Calculated properties

formula	system	functional	remark	O 1s binding energy shift without final-state effects, relative to the O average in the defect-free film [eV]	O 1s binding energy shift in the initial-state approximation, relative to the same atom without the defect [eV]
a-In–Ga–Zn–O with cation ratio In:Ga:Zn = 3:1:1	O atom (bonded to 2 In, 1 Ga and 1 Zn; 3.40 Å from the defect) at interstitial H (charge -1; as a hydroxyl; nearest metals Ga at 2.4 Å, Zn at 2.7 Å, Ga at 2.8 Å, Zn at 2.8 Å and Zn at 3.0 Å)	r2SCAN	not checked against measurements; a learned potential made the glass; it may ionize in a larger cell; metals trap two of the electrons, and in HSE06 such forms are almost never as stable as charge +1; includes a lasting rearrangement of the glass; without the cell's charged background, about 0.2 eV higher per unit of positive charge; with the core hole its sign may differ	-0.28	-0.16
amorphous In-Ga-Zn oxide (In:Ga:Zn = 1:3:2)	O atom (bonded to 2 In, 1 Ga and 1 Zn; 3.29 Å from the defect) at an O vacancy holding one H (charge -1; as H on metal; the missing O was bonded to 2 In, 1 Ga and 1 Zn; nearest metals Ga at 1.8 Å, In at 1.9 Å, Zn at 2.6 Å, In at 3.0 Å and Ga at 3.6 Å)	r2SCAN	not checked against measurements; a learned potential made the glass; it may ionize in a larger cell; metals trap two of the electrons, and in HSE06 such forms are almost never as stable as charge +1; without the cell's charged background, about 0.2 eV higher per unit of positive charge; with the core hole its sign may differ	0.09	-0.17
amorphous ternary oxide containing indium and gallium in a mole ratio of 1 to 1	O atom (bonded to 1 In and 2 Ga; 2.92 Å from the defect) at an O vacancy (charge 0; the missing O was bonded to 3 Ga; nearest metals Ga at 1.5 Å, Ga at 1.7 Å, Ga at 2.5 Å, In at 3.0 Å and Ga at 3.3 Å)	r2SCAN	not checked against measurements; a learned potential made the glass; with the core hole its sign may differ	0.30	-0.11
a-In–Ga–Zn–O with cation ratio In:Ga:Zn = 2:1:3	O atom (bonded to 2 In and 1 Ga; to 1 In, 1 Ga and 1 Zn without the defect; 1.53 Å from the defect) at interstitial H (charge -1; as a hydroxyl; nearest metals Zn at 2.4 Å, Ga at 2.5 Å, In at 2.7 Å, In at 2.7 Å and In at 2.7 Å)	r2SCAN	not checked against measurements; a learned potential made the glass; metals trap two of the electrons, and in HSE06 such forms are almost never as stable as charge +1; includes a lasting rearrangement of the glass; without the cell's charged background, about 0.2 eV higher per unit of positive charge; with the core hole its sign may differ	-0.58	-0.74
a-In–Ga–Zn–O with cation ratio In:Ga:Zn = 4:2:3	O atom (bonded to 2 In, 1 Ga and 1 Zn; 3.96 Å from the defect) at an O vacancy holding one H (charge +1; as H on metal; the missing O was bonded to 2 In and 1 Zn; nearest metals In at 2.0 Å, Zn at 2.1 Å, In at 2.1 Å, Ga at 3.5 Å and In at 3.5 Å)	r2SCAN	not checked against measurements; a learned potential made the glass; without the cell's charged background, about 0.2 eV higher per unit of positive charge; with the core hole its sign may differ	0.74	0.02
low-density amorphous InGaZnO4 (4.75 g/cm³)	O atom (bonded to 1 In, 1 Ga and 1 Zn; 3.17 Å from the defect) at an O vacancy holding one H (charge +1; as H on metal; the missing O was bonded to 2 In and 1 Ga; nearest metals Ga at 1.7 Å, In at 2.0 Å, In at 2.4 Å, Ga at 3.3 Å and Zn at 3.8 Å)	r2SCAN	not checked against measurements; a learned potential made the glass; without the cell's charged background, about 0.2 eV higher per unit of positive charge; with the core hole its sign may differ	0.61	0.37
a-In–Ga–Zn–O with cation ratio In:Ga:Zn = 4:1:1	O atom (bonded to 4 In; 2.80 Å from the defect) at interstitial H (charge -1; as a hydroxyl; nearest metals Ga at 2.4 Å, In at 2.6 Å, In at 2.7 Å, In at 2.8 Å and In at 3.2 Å)	r2SCAN	not checked against measurements; a learned potential made the glass; metals trap two of the electrons, and in HSE06 such forms are almost never as stable as charge +1; includes a lasting rearrangement of the glass; without the cell's charged background, about 0.2 eV higher per unit of positive charge; with the core hole its sign may differ	-0.31	-0.23
a-In–Ga–Zn–O with cation ratio In:Ga:Zn = 2:1:1	O atom (of a hydroxyl; neighbours In at 2.16 Å (which has 5 O), In at 2.22 Å (6 O); H at 0.980 Å; 0.98 Å from the defect) at interstitial H (charge +1; as a hydroxyl; nearest metals Zn at 2.5 Å, In at 2.6 Å, In at 2.7 Å, In at 2.9 Å and In at 3.2 Å)	r2SCAN	not checked against measurements; a learned potential made the glass; without the cell's charged background, about 0.2 eV higher per unit of positive charge; with the core hole its sign may differ	1.10	1.31